Relaxed structures from a DFT study of Ni substituting for Ir at the Σ3 (111)[1-10] symmetric tilt grain boundary in CsCl-type IrAl

They can include metastable forms and reference structures, such as a clean host or a free molecule. Learned potentials proposed many of the starting structures, and made any amorphous part.

A periodic cell (Al64Ir63Ni, net moment 1 μB), relaxed in r2SCAN:
128
Lattice="11.9744 0 0 0 11.9744 0 0 0 11.9744" pbc="T T T"
Ir 2.999 0 0.001
Ir 5.986 0 0.001
Ir 8.972 0 0.001
Ni 11.973 0 0.001
Ir 2.989 2.991 0.001
Ir 5.986 2.995 0.001
Ir 8.982 2.991 0.001
Ir 11.973 2.999 0.001
Ir 2.994 5.987 0.001
Ir 5.986 5.987 0.001
Ir 8.977 5.987 0.001
Ir 11.973 5.987 0.001
Ir 2.989 8.983 0.001
Ir 5.986 8.979 0.001
Ir 8.982 8.983 0.001
Ir 11.973 8.976 0.001
Al 1.458 1.46 1.46
Al 4.485 1.494 1.493
Al 7.486 1.494 1.493
Al 10.513 1.46 1.46
Al 1.491 4.487 1.493
Al 4.485 4.487 1.496
Al 7.486 4.487 1.496
Al 10.48 4.487 1.493
Al 1.491 7.488 1.493
Al 4.485 7.488 1.496
Al 7.486 7.488 1.496
Al 10.48 7.488 1.493
Al 1.459 10.515 1.461
Al 4.485 10.481 1.493
Al 7.486 10.481 1.493
Al 10.513 10.515 1.461
Ir 2.99 0 2.991
Ir 5.986 0 2.996
Ir 8.982 0 2.991
Ir 11.973 0 3.002
Ir 2.986 2.988 2.987
Ir 5.986 2.992 2.992
Ir 8.986 2.988 2.988
Ir 11.973 2.991 2.991
Ir 2.991 5.987 2.992
Ir 5.986 5.987 2.993
Ir 8.981 5.987 2.993
Ir 11.973 5.987 2.996
Ir 2.986 8.987 2.988
Ir 5.986 8.982 2.992
Ir 8.986 8.987 2.987
Ir 11.973 8.983 2.991
Al 1.492 1.494 4.487
Al 4.485 1.496 4.487
Al 7.486 1.496 4.487
Al 10.48 1.494 4.487
Al 1.494 4.487 4.487
Al 4.486 4.487 4.488
Al 7.486 4.487 4.488
Al 10.477 4.487 4.487
Al 1.494 7.488 4.487
Al 4.486 7.487 4.488
Al 7.485 7.487 4.488
Al 10.477 7.488 4.487
Al 1.492 10.481 4.487
Al 4.485 10.479 4.487
Al 7.486 10.478 4.487
Al 10.48 10.481 4.487
Ir 2.994 0 5.988
Ir 5.986 0 5.988
Ir 8.978 0 5.988
Ir 11.973 0 5.988
Ir 2.99 2.992 5.988
Ir 5.986 2.992 5.988
Ir 8.981 2.992 5.988
Ir 11.973 2.995 5.988
Ir 2.991 5.987 5.988
Ir 5.986 5.987 5.988
Ir 8.981 5.987 5.988
Ir 11.973 5.987 5.988
Ir 2.99 8.982 5.988
Ir 5.986 8.982 5.988
Ir 8.981 8.982 5.988
Ir 11.973 8.98 5.988
Al 1.492 1.494 7.488
Al 4.485 1.496 7.488
Al 7.486 1.496 7.488
Al 10.48 1.494 7.488
Al 1.494 4.487 7.488
Al 4.486 4.487 7.488
Al 7.486 4.487 7.488
Al 10.477 4.487 7.488
Al 1.494 7.488 7.488
Al 4.486 7.487 7.488
Al 7.485 7.487 7.487
Al 10.477 7.488 7.488
Al 1.492 10.481 7.488
Al 4.485 10.478 7.488
Al 7.486 10.478 7.488
Al 10.48 10.481 7.488
Ir 2.989 0 8.984
Ir 5.986 0 8.979
Ir 8.982 0 8.984
Ir 11.973 0 8.974
Ir 2.986 2.987 8.988
Ir 5.986 2.992 8.983
Ir 8.986 2.987 8.988
Ir 11.973 2.991 8.984
Ir 2.99 5.987 8.983
Ir 5.986 5.987 8.983
Ir 8.981 5.987 8.983
Ir 11.973 5.987 8.979
Ir 2.986 8.987 8.988
Ir 5.986 8.982 8.983
Ir 8.986 8.987 8.988
Ir 11.973 8.983 8.984
Al 1.458 1.46 10.515
Al 4.485 1.494 10.482
Al 7.486 1.493 10.482
Al 10.513 1.46 10.515
Al 1.491 4.487 10.482
Al 4.485 4.487 10.479
Al 7.486 4.487 10.479
Al 10.48 4.487 10.482
Al 1.491 7.488 10.482
Al 4.485 7.488 10.479
Al 7.486 7.488 10.479
Al 10.48 7.488 10.482
Al 1.459 10.515 10.515
Al 4.485 10.481 10.482
Al 7.486 10.481 10.482
Al 10.513 10.515 10.515

A periodic cell (Al64Ir63Ni), relaxed in r2SCAN with the first 20 atoms held:
128
Lattice="8.4672 0 0 4.2336 7.3328 0 0 0 28.9184" pbc="T T T"
Al 3.175 0.611 0
Al 7.409 0.611 0
Al 5.292 4.277 0
Al 9.526 4.277 0
Ir 3.175 3.055 1.289
Ir 7.409 3.055 1.289
Ir 5.292 6.722 1.289
Ir 9.526 6.722 1.289
Al 1.058 1.833 1.959
Al 5.292 1.833 1.959
Al 3.175 5.5 1.959
Al 7.409 5.5 1.959
Al 1.058 1.833 26.959
Al 5.292 1.833 26.959
Al 3.175 5.5 26.959
Al 7.409 5.5 26.959
Ir 3.175 3.055 27.63
Ir 7.409 3.055 27.63
Ir 5.292 6.722 27.63
Ir 9.526 6.722 27.63
Ir 3.175 0.611 2.976
Ir 7.409 0.611 2.976
Ir 5.292 4.278 2.975
Ir 9.526 4.278 2.976
Al 3.176 3.056 3.791
Al 7.41 3.056 3.79
Al 5.293 6.722 3.791
Al 9.526 6.722 3.791
Ir 1.06 1.834 4.671
Ir 5.293 1.834 4.671
Ir 3.176 5.5 4.671
Ir 7.41 5.5 4.671
Al 3.177 0.612 5.504
Al 7.411 0.612 5.501
Al 5.293 4.279 5.501
Al 9.527 4.279 5.501
Ir 3.178 3.057 6.392
Ir 7.411 3.057 6.389
Ir 5.294 6.723 6.392
Ir 9.528 6.723 6.392
Al 1.062 1.834 7.243
Al 5.293 1.834 7.243
Al 3.178 5.501 7.243
Al 7.411 5.503 7.243
Ir 3.178 0.613 8.101
Ir 7.412 0.614 8.099
Ir 5.296 4.279 8.099
Ir 9.528 4.279 8.099
Al 3.179 3.055 8.992
Al 7.412 3.057 8.982
Al 5.297 6.725 8.992
Al 9.527 6.725 8.992
Ir 1.067 1.833 9.818
Ir 5.291 1.833 9.818
Ir 3.179 5.502 9.818
Ir 7.413 5.508 9.818
Al 3.18 0.614 10.722
Al 7.413 0.612 10.689
Al 5.295 4.281 10.689
Al 9.531 4.281 10.688
Ir 3.179 3.04 11.543
Ir 7.414 3.058 11.496
Ir 5.314 6.734 11.543
Ir 9.514 6.733 11.543
Al 1.077 1.828 12.506
Al 5.282 1.828 12.504
Al 3.18 5.502 12.528
Al 7.414 5.519 12.506
Ni 3.181 0.614 13.111
Ir 7.414 0.625 13.176
Ir 5.306 4.276 13.176
Ir 9.522 4.276 13.177
Al 3.185 2.997 14.439
Al 7.418 3.061 14.448
Al 5.355 6.758 14.438
Al 9.48 6.76 14.439
Ir 3.179 0.613 15.669
Ir 7.413 0.613 15.737
Ir 5.295 4.28 15.737
Ir 9.531 4.281 15.736
Al 1.072 1.83 16.386
Al 5.285 1.829 16.388
Al 3.18 5.502 16.39
Al 7.413 5.513 16.386
Ir 3.179 3.064 17.405
Ir 7.413 3.058 17.405
Ir 5.292 6.722 17.405
Ir 9.535 6.721 17.405
Al 3.179 0.614 18.19
Al 7.412 0.616 18.231
Al 5.298 4.278 18.231
Al 9.527 4.278 18.231
Ir 1.065 1.833 19.099
Ir 5.292 1.833 19.099
Ir 3.179 5.502 19.108
Ir 7.412 5.506 19.099
Al 3.178 3.056 19.932
Al 7.412 3.057 19.93
Al 5.296 6.724 19.932
Al 9.528 6.724 19.932
Ir 3.178 0.613 20.816
Ir 7.411 0.614 20.823
Ir 5.296 4.278 20.823
Ir 9.527 4.279 20.823
Al 1.062 1.834 21.673
Al 5.293 1.834 21.673
Al 3.178 5.501 21.676
Al 7.411 5.502 21.673
Ir 3.177 3.057 22.529
Ir 7.411 3.057 22.53
Ir 5.294 6.723 22.529
Ir 9.527 6.723 22.529
Al 3.177 0.612 23.414
Al 7.41 0.613 23.418
Al 5.294 4.278 23.418
Al 9.527 4.278 23.418
Ir 1.06 1.834 24.248
Ir 5.293 1.834 24.248
Ir 3.176 5.5 24.248
Ir 7.41 5.501 24.248
Al 3.176 3.056 25.128
Al 7.41 3.056 25.128
Al 5.293 6.722 25.128
Al 9.526 6.723 25.128
Ir 3.175 0.611 25.943
Ir 7.409 0.611 25.943
Ir 5.292 4.278 25.944
Ir 9.526 4.278 25.944

A periodic cell (Al64Ir63Ni), relaxed in r2SCAN with the first 20 atoms held:
128
Lattice="8.4672 0 0 4.2336 7.3328 0 0 0 28.9184" pbc="T T T"
Al 3.175 0.611 0
Al 7.409 0.611 0
Al 5.292 4.277 0
Al 9.526 4.277 0
Ir 3.175 3.055 1.289
Ir 7.409 3.055 1.289
Ir 5.292 6.722 1.289
Ir 9.526 6.722 1.289
Al 1.058 1.833 1.959
Al 5.292 1.833 1.959
Al 3.175 5.5 1.959
Al 7.409 5.5 1.959
Al 1.058 1.833 26.959
Al 5.292 1.833 26.959
Al 3.175 5.5 26.959
Al 7.409 5.5 26.959
Ir 3.175 3.055 27.63
Ir 7.409 3.055 27.63
Ir 5.292 6.722 27.63
Ir 9.526 6.722 27.63
Ir 3.175 0.612 2.971
Ir 7.409 0.611 2.971
Ir 5.291 4.278 2.971
Ir 9.526 4.277 2.97
Al 3.176 3.056 3.788
Al 7.41 3.057 3.786
Al 5.293 6.723 3.786
Al 9.526 6.723 3.786
Ir 1.059 1.834 4.665
Ir 5.293 1.834 4.665
Ir 3.176 5.501 4.665
Ir 7.41 5.501 4.661
Al 3.176 0.613 5.493
Al 7.41 0.613 5.492
Al 5.293 4.279 5.494
Al 9.527 4.279 5.493
Ir 3.177 3.057 6.384
Ir 7.41 3.061 6.381
Ir 5.296 6.722 6.381
Ir 9.525 6.722 6.381
Al 1.061 1.836 7.232
Al 5.293 1.836 7.232
Al 3.177 5.501 7.232
Al 7.411 5.502 7.234
Ir 3.178 0.618 8.089
Ir 7.412 0.614 8.08
Ir 5.29 4.278 8.089
Ir 9.532 4.278 8.089
Al 3.178 3.058 8.999
Al 7.411 3.06 8.968
Al 5.296 6.723 8.968
Al 9.527 6.724 8.969
Ir 1.075 1.844 9.809
Ir 5.281 1.844 9.809
Ir 3.178 5.487 9.809
Ir 7.412 5.503 9.799
Al 3.179 0.635 10.676
Al 7.412 0.614 10.673
Al 5.277 4.27 10.675
Al 9.547 4.27 10.676
Ni 3.18 3.059 11.514
Ir 7.413 3.056 11.485
Ir 5.293 6.727 11.485
Ir 9.532 6.727 11.485
Al 1.07 1.841 12.496
Al 5.287 1.841 12.496
Al 3.179 5.494 12.496
Al 7.412 5.503 12.483
Ir 3.18 0.619 13.146
Ir 5.293 4.28 13.146
Ir 9.534 4.279 13.146
Ir 7.414 0.616 13.166
Al 3.186 3.062 14.471
Al 7.42 3.056 14.461
Al 5.297 6.732 14.46
Al 9.543 6.732 14.46
Ir 3.181 0.613 15.742
Ir 7.415 0.614 15.744
Ir 5.298 4.281 15.741
Ir 9.531 4.281 15.742
Al 1.065 1.837 16.414
Al 5.295 1.837 16.414
Al 3.18 5.5 16.414
Al 7.414 5.502 16.407
Ir 3.181 3.058 17.421
Ir 7.414 3.058 17.422
Ir 5.297 6.724 17.422
Ir 9.531 6.724 17.422
Al 3.18 0.613 18.237
Al 7.413 0.613 18.24
Al 5.297 4.28 18.237
Al 9.53 4.28 18.237
Ir 1.063 1.836 19.116
Ir 5.297 1.835 19.116
Ir 3.18 5.502 19.116
Ir 7.413 5.502 19.115
Al 3.179 3.057 19.945
Al 7.413 3.058 19.945
Al 5.296 6.724 19.945
Al 9.53 6.724 19.945
Ir 3.179 0.613 20.832
Ir 7.413 0.613 20.834
Ir 5.295 4.279 20.832
Ir 9.529 4.279 20.832
Al 1.062 1.835 21.686
Al 5.295 1.835 21.686
Al 3.178 5.501 21.686
Al 7.412 5.501 21.685
Ir 3.178 3.057 22.538
Ir 7.411 3.057 22.539
Ir 5.295 6.723 22.539
Ir 9.528 6.723 22.539
Al 3.177 0.612 23.425
Al 7.411 0.612 23.425
Al 5.294 4.278 23.425
Al 9.528 4.278 23.425
Ir 1.06 1.834 24.255
Ir 5.294 1.834 24.255
Ir 3.177 5.5 24.255
Ir 7.41 5.5 24.255
Al 3.176 3.056 25.132
Al 7.41 3.056 25.133
Al 5.293 6.722 25.133
Al 9.527 6.722 25.132
Ir 3.176 0.611 25.948
Ir 7.409 0.611 25.948
Ir 5.292 4.278 25.948
Ir 9.526 4.278 25.948

A slab (Al64Ir63Ni), relaxed in r2SCAN with the first 20 atoms held:
128
Lattice="8.4672 0 0 4.2336 7.3328 0 0 0 40.12" pbc="T T F"
Al 5.289 1.839 17.598
Al 9.523 1.839 17.598
Al 7.406 5.506 17.598
Al 11.639 5.506 17.598
Ir 3.172 3.061 18.259
Ir 7.406 3.061 18.259
Ir 5.289 6.728 18.259
Ir 9.523 6.728 18.259
Al 3.172 0.617 19.563
Al 7.406 0.617 19.563
Al 5.289 4.283 19.563
Al 9.523 4.283 19.563
Ir 3.172 3.061 20.841
Ir 7.406 3.061 20.841
Ir 5.289 6.728 20.841
Ir 9.523 6.728 20.841
Al 5.289 1.839 21.519
Al 9.523 1.839 21.519
Al 7.406 5.506 21.519
Al 11.639 5.506 21.519
Ir 7.406 0.646 6.525
Ir 5.315 4.269 6.526
Ir 9.497 4.269 6.526
Al 11.64 5.505 7.024
Al 1.082 1.823 7.106
Al 5.263 1.823 7.106
Al 7.406 5.537 7.104
Ir 3.172 3.035 8.038
Ir 5.311 6.739 8.039
Ir 9.501 6.739 8.039
Ir 7.406 3.061 8.084
Al 3.172 0.616 8.683
Al 7.406 0.616 8.903
Al 5.289 4.282 8.903
Al 9.523 4.282 8.903
Ir 1.066 1.832 9.767
Ir 5.279 1.832 9.767
Ir 7.406 5.518 9.766
Ir 11.64 5.504 9.799
Al 3.172 3.053 10.56
Al 7.406 3.06 10.573
Al 5.295 6.73 10.561
Al 9.517 6.73 10.561
Ir 3.172 0.616 11.465
Ir 7.406 0.622 11.489
Ir 5.295 4.279 11.489
Ir 9.517 4.279 11.489
Al 1.059 1.836 12.321
Al 5.285 1.836 12.321
Al 7.406 5.509 12.32
Al 11.64 5.504 12.33
Ir 3.172 3.062 13.176
Ir 7.406 3.06 13.187
Ir 5.288 6.726 13.177
Ir 9.524 6.726 13.177
Al 3.172 0.616 14.047
Al 7.406 0.618 14.064
Al 5.29 4.282 14.064
Al 9.522 4.282 14.064
Ir 5.288 1.838 14.894
Ir 9.524 1.838 14.894
Ir 7.406 5.507 14.894
Ir 11.64 5.505 14.896
Al 3.172 3.06 15.762
Al 7.406 3.061 15.764
Al 5.29 6.728 15.762
Al 9.522 6.728 15.762
Ir 3.172 0.617 16.582
Ir 7.406 0.617 16.585
Ir 5.289 4.284 16.585
Ir 9.523 4.284 16.585
Ir 3.172 0.617 22.523
Ir 7.406 0.617 22.522
Ir 5.289 4.283 22.522
Ir 9.523 4.283 22.522
Al 3.172 3.059 23.339
Al 7.406 3.059 23.338
Al 5.288 6.726 23.338
Al 9.523 6.726 23.338
Ir 5.289 1.838 24.216
Ir 9.523 1.838 24.216
Ir 7.406 5.504 24.211
Ir 11.64 5.504 24.215
Al 3.172 0.616 25.049
Al 7.406 0.615 25.047
Al 5.288 4.28 25.049
Al 9.524 4.28 25.049
Ir 3.172 3.058 25.93
Ir 7.406 3.056 25.926
Ir 5.287 6.726 25.926
Ir 9.525 6.726 25.926
Al 5.287 1.837 26.794
Al 9.525 1.837 26.794
Al 7.406 5.502 26.766
Al 11.64 5.499 26.794
Ir 3.172 0.611 27.636
Ir 7.406 0.612 27.638
Ir 5.29 4.279 27.636
Ir 9.522 4.279 27.636
Al 3.172 3.056 28.519
Al 7.406 3.052 28.51
Al 5.286 6.725 28.511
Al 9.527 6.725 28.511
Ir 7.406 5.5 29.314
Ir 1.061 1.836 29.355
Ir 5.284 1.836 29.355
Ir 3.172 5.494 29.354
Al 3.172 0.621 30.278
Al 7.406 0.611 30.252
Al 5.281 4.273 30.279
Al 9.531 4.273 30.279
Ir 7.406 3.044 31.024
Ir 5.279 6.727 31.025
Ir 9.533 6.727 31.025
Ir 3.172 3.056 31.054
Al 7.406 5.499 31.852
Al 1.062 1.838 32.181
Al 5.283 1.838 32.181
Al 3.172 5.494 32.184
Ir 7.406 0.614 32.744
Ir 3.173 0.598 32.794
Ir 5.301 4.286 32.794
Ir 9.511 4.286 32.794
Al 3.172 3.054 33.627
Al 7.406 3.03 33.674
Al 5.266 6.735 33.675
Al 9.546 6.735 33.675
Ni 7.406 5.502 34.089

A slab (Al64Ir63Ni), relaxed in r2SCAN with the first 20 atoms held:
128
Lattice="8.4672 0 0 4.2336 7.3328 0 0 0 40.12" pbc="T T F"
Al 5.289 1.839 17.598
Al 9.523 1.839 17.598
Al 7.406 5.506 17.598
Al 11.639 5.506 17.598
Ir 3.172 3.061 18.259
Ir 7.406 3.061 18.259
Ir 5.289 6.728 18.259
Ir 9.523 6.728 18.259
Al 3.172 0.617 19.563
Al 7.406 0.617 19.563
Al 5.289 4.283 19.563
Al 9.523 4.283 19.563
Ir 3.172 3.061 20.841
Ir 7.406 3.061 20.841
Ir 5.289 6.728 20.841
Ir 9.523 6.728 20.841
Al 5.289 1.839 21.519
Al 9.523 1.839 21.519
Al 7.406 5.506 21.519
Al 11.639 5.506 21.519
Ir 7.406 0.631 6.496
Ir 5.299 4.28 6.496
Ir 9.513 4.28 6.496
Ni 3.172 0.619 6.639
Al 5.288 1.84 7.081
Al 9.524 1.84 7.081
Al 7.406 5.506 7.081
Al 11.64 5.507 7.057
Ir 3.172 3.025 8.026
Ir 5.321 6.747 8.026
Ir 9.491 6.747 8.026
Ir 7.406 3.062 8.062
Al 3.172 0.617 8.907
Al 7.406 0.61 8.878
Al 5.283 4.287 8.878
Al 9.529 4.287 8.878
Ir 5.289 1.839 9.764
Ir 9.523 1.839 9.764
Ir 7.406 5.506 9.763
Ir 11.64 5.506 9.76
Al 3.172 3.062 10.557
Al 7.406 3.061 10.569
Al 5.288 6.727 10.557
Al 9.524 6.727 10.557
Ir 3.172 0.617 11.485
Ir 7.406 0.618 11.479
Ir 5.29 4.283 11.479
Ir 9.522 4.283 11.479
Al 5.29 1.839 12.321
Al 9.522 1.839 12.321
Al 7.406 5.505 12.321
Al 11.64 5.505 12.319
Ir 3.172 3.062 13.174
Ir 7.406 3.061 13.18
Ir 5.289 6.727 13.174
Ir 9.523 6.727 13.174
Al 3.172 0.617 14.063
Al 7.406 0.617 14.06
Al 5.289 4.284 14.06
Al 9.523 4.284 14.06
Ir 5.289 1.839 14.891
Ir 9.523 1.839 14.891
Ir 7.406 5.506 14.891
Ir 11.64 5.506 14.89
Al 3.172 3.062 15.763
Al 7.406 3.061 15.764
Al 5.289 6.728 15.763
Al 9.523 6.728 15.763
Ir 3.172 0.618 16.583
Ir 7.406 0.618 16.582
Ir 5.289 4.284 16.582
Ir 9.523 4.284 16.582
Ir 3.172 0.617 22.521
Ir 7.406 0.617 22.521
Ir 5.289 4.283 22.521
Ir 9.523 4.283 22.521
Al 3.172 3.059 23.339
Al 7.406 3.06 23.339
Al 5.289 6.726 23.339
Al 9.523 6.726 23.339
Ir 5.289 1.838 24.214
Ir 9.523 1.838 24.214
Ir 7.406 5.504 24.214
Ir 11.639 5.504 24.214
Al 3.172 0.615 25.048
Al 7.406 0.615 25.048
Al 5.289 4.281 25.048
Al 9.523 4.281 25.048
Ir 3.172 3.058 25.925
Ir 7.406 3.058 25.925
Ir 5.289 6.725 25.925
Ir 9.523 6.725 25.925
Al 5.289 1.835 26.792
Al 9.523 1.835 26.792
Al 7.406 5.502 26.792
Al 11.639 5.502 26.792
Ir 3.172 0.612 27.632
Ir 7.406 0.612 27.633
Ir 5.289 4.279 27.632
Ir 9.523 4.279 27.632
Al 3.172 3.056 28.51
Al 7.406 3.056 28.51
Al 5.289 6.723 28.51
Al 9.523 6.723 28.51
Ir 5.289 1.833 29.347
Ir 9.523 1.833 29.347
Ir 7.406 5.499 29.347
Ir 11.639 5.499 29.347
Al 3.172 0.612 30.261
Al 7.406 0.612 30.261
Al 5.289 4.278 30.261
Al 9.523 4.278 30.261
Ir 3.172 3.055 31.019
Ir 7.406 3.055 31.019
Ir 5.289 6.721 31.019
Ir 9.523 6.721 31.019
Al 5.289 1.835 32.159
Al 9.523 1.835 32.159
Al 7.406 5.501 32.158
Al 11.639 5.501 32.159
Ir 3.172 0.613 32.749
Ir 7.406 0.613 32.749
Ir 5.289 4.279 32.749
Ir 9.523 4.279 32.749
Al 3.172 3.054 33.624
Al 7.406 3.054 33.625
Al 5.289 6.72 33.624
Al 9.523 6.72 33.625
